{"formula": "ZnGaAlO4", "sg": "Imma, no. 74", "xc": "HSE06 hybrid DFT", "calculated bandgap [eV]": 5.1}
{"formula": "CaFeAsO5", "sg": "P-1, no. 2", "xc": "r2SCAN+U", "calculated bandgap [eV]": 2.8}
{"formula": "wurtzite MgS", "sg": "P63mc", "case": "no spin", "xc": "HSE06+D3", "calculated bandgap [eV]": 4.7}
{"formula": "Bi2HgSe4", "sg": "C2/m", "xc": "HSE06 hybrid DFT", "calculated bandgap [eV]": 1.2}
{"formula": "Ba3Ga2N4", "sg": "Pnna", "xc": "HSE06 hybrid DFT", "calculated bandgap [eV]": 2.6}
{"formula": "super-Cmcm indium monoantimonide", "xc": "HSE06 hybrid DFT", "calculated bandgap [eV]": 0.0, "expt.": "InSb (F-43m): band gap = 0.17 eV (298 K)"}
{"formula": "LaRhHg2", "sg": "Cmcm, no. 63", "xc": "r2SCAN meta-GGA", "calculated bandgap [eV]": 0.0}
{"formula": "Ba2SrTeO6", "sg": "Fm-3m, no. 225", "xc": "HSE06 hybrid DFT", "calculated bandgap [eV]": 5.3}
{"formula": "Pt15CuSi8", "sg": "I-4m2, no. 119", "xc": "r2SCAN meta-GGA", "calculated bandgap [eV]": 0.0}
{"formula": "GaSb (gallium(III) antimonide)", "sg": "I4/mmm, no. 139", "xc": "r2SCAN+rVV10", "calculated bandgap [eV]": 0.0, "expt.": "GaSb (F-43m): band gap = 0.67 eV (direct)"}
{"formula": "SrCa2O3", "sg": "P-3m1, no. 164", "xc": "G0W0 with spin-orbit coupling", "calculated bandgap [eV]": 6.0}
{"formula": "Ca8Pt6Al(PF6)F42", "sg": "R-3, no. 148", "case": "spin-paired calculation", "xc": "r2SCAN0", "calculated bandgap [eV]": 6.3}
{"formula": "Cu2HgSnSeS3", "sg": "Cm, no. 8", "xc": "r2SCANh", "calculated bandgap [eV]": 0.5}
{"formula": "Sc3AsTe3", "sg": "P21/m", "xc": "r2SCAN meta-GGA", "calculated bandgap [eV]": 0.0}
{"formula": "V7O13", "sg": "P-1", "xc": "HSE06 hybrid DFT", "calculated bandgap [eV]": 0.2}
{"formula": "Sc18WMo2O36", "sg": "P-3, no. 147", "xc": "r2SCANh", "calculated bandgap [eV]": 3.7}
{"formula": "Sb2Te2S", "sg": "R-3m, no. 166", "xc": "HSE06 hybrid DFT", "calculated bandgap [eV]": 0.5}
{"formula": "SmCo4B4", "sg": "P42/n, no. 86", "xc": "r2SCAN meta-GGA", "remark": "4f levels left out", "calculated bandgap [eV]": 0.0}
{"formula": "Hf4C3", "sg": "C2/m", "xc": "r2SCAN meta-GGA", "calculated bandgap [eV]": 0.0}
{"formula": "Ba2SiS4 (barium orthothiosilicate)", "sg": "Pnma, no. 62", "xc": "HSE06 hybrid DFT", "calculated bandgap [eV]": 4.1}
{"formula": "SnIrSe", "sg": "P21/c", "xc": "r2SCAN meta-GGA", "calculated bandgap [eV]": 0.6}
{"formula": "Hf24ZrGe7O64", "sg": "P-42m, no. 111", "xc": "HSE06 hybrid DFT", "calculated bandgap [eV]": 6.4}
{"formula": "Ba3PdBi2", "sg": "Pnma, no. 62", "xc": "HSE06 hybrid DFT", "calculated bandgap [eV]": 0.6}
{"formula": "Ti2AlO", "sg": "P63/mmc, no. 194", "xc": "HSE06 hybrid DFT", "calculated bandgap [eV]": 0.0}